Simulation summary

Calculations on RbMgMnTe3 (P21/m, #11) with HSE06 hybrid DFT yield a calculated direct band gap of 0.77 eV. With r2SCAN+rVV10, we obtain for AgTeS2 (Pmn21, #31) an atomic volume of 24.0 Å3/atom. With r2SCAN+rVV10, we obtain for Cs3Ca2Br4Cl3 (Immm, #71) a b-axis hole effective mass of 3.5 m_e, an effective hole mass parallel to a of 9.8 m_e and a c-axis hole effective mass of 10 m_e. Calculations on Ag2MnSiS4 (I-42m, #121) with r2SCAN meta-GGA yield an electron effective mass m* of 0.48 m_e. With r2SCAN+rVV10, we obtain for Cs2NaGeCl5 (Cmc21, #36) a Vzz(Na) of -1.17 ×10²¹ V/m², an EFG asymmetry parameter η at the Na site of 0.99, an abs(CQ) for Na of 2.93 MHz, a highest pure quadrupole resonance frequency of sodium of 1.69 MHz, a Vzz(Ge) of -6.94 ×10²¹ V/m² and an EFG asymmetry parameter η at the Ge site of 0.14. With r2SCAN+rVV10, we obtain for NiMnSnSe3 (P21/m, #11) a ⟨V_Bader⟩(Ni) of 13.3 Å^3, a ⟨V_Bader⟩(Mn) of 12.1 Å^3, a ⟨V_Bader⟩(Sn) of 21.2 Å^3 and a ⟨V_Bader⟩(Se) of 28.1 Å^3. Calculations on Ag3Au2Ga3 (Cmcm, #63) with r2SCAN meta-GGA yield a DOS at EF of 0.26 per eV per atom. With r2SCAN+rVV10, we obtain for Tl4SeI2 (Pbam, #55) a Tl 6s PDOS per atom integrated over occupied states of 1.9, a band center ε_6s − E_VBM of occupied Tl states of -4.66 eV, a Tl 6p PDOS per atom integrated over occupied states of 1.0, a Se 4p PDOS per atom integrated over occupied states of 4.5, a band center ε_4p − E_VBM of occupied Se states of -1.77 eV and an I 5p PDOS per atom integrated over occupied states of 5.2. Calculations on Sr3AuZn (Pmmn, #59) with r2SCAN meta-GGA yield a spectral reflectance R(λ) at 450 nm of 43 %, a spectral reflectance R(λ) at 550 nm of 63 %, a spectral reflectance R(λ) at 633 nm of 70 % and a spectral reflectance R(λ) at 650 nm of 71 %. Calculations on Ca3ZnAl4 (Pmmn) with r2SCAN meta-GGA yield a Vzz(Zn) of 4.46 ×10²¹ V/m², an EFG asymmetry parameter η at the Zn site of 0.86, an abs(CQ) for Zn of 13.2 MHz and a highest pure quadrupole resonance frequency of zinc of 3.56 MHz. Calculations on Cs2U4Nb4O23 (Cm) with r2SCAN meta-GGA yield a mean Bader charge on cesium atoms of 0.93 e, a mean Bader charge on uranium atoms of 3.05 e, a mean Bader charge on niobium atoms of 2.86 e and a mean Bader charge on oxygen atoms of -1.11 e. Calculations on Ca2ZnIn5 (I4/mmm, #139) with r2SCAN meta-GGA yield a single-crystal elastic constant C11 of 87.0 GPa, a single-crystal elastic constant C12 of 20.4 GPa, a single-crystal elastic constant C13 of 27.0 GPa, a single-crystal elastic constant C33 of 75.6 GPa, a single-crystal elastic constant C44 of 32.4 GPa and a single-crystal elastic constant C66 of 25.3 GPa. Calculations on Mn3Zn5 (Cmmm, #65) with r2SCAN meta-GGA yield a formation energy per atom of -0.09 eV per atom. With r2SCAN meta-GGA, we obtain for ThRh2Ge2 (I4/mmm, #139) a single-crystal elastic constant C11 of 236 GPa, a single-crystal elastic constant C12 of 109 GPa, a single-crystal elastic constant C13 of 129 GPa, a single-crystal elastic constant C33 of 230 GPa, a single-crystal elastic constant C44 of 88.7 GPa and a single-crystal elastic constant C66 of 96.7 GPa. With r2SCAN meta-GGA, we obtain for ZrPd12Sn3 (P4/mmm) a DOS at EF of 0.24 per eV per atom. Calculations on BiNiNpO6 (P-31c) with HSE06 hybrid DFT yield a calculated direct band gap of 1.83 eV.